Simulation summary

Compound; Case; Method; Remark; (+1/0) charge transition level above the VBM of amorphous In2O3 [eV]
Al_In-F complex near the a-HfO2/a-In2O3 interface; 3.0 Å into the a-In2O3 from interface 1; TASK; "one site in one model; a metastable level in HSE06; the glass itself may hold the carrier; involves a charge at which the stack's own anions bond to each other; the same calculation in HSE06 missed its lab check"; 0.67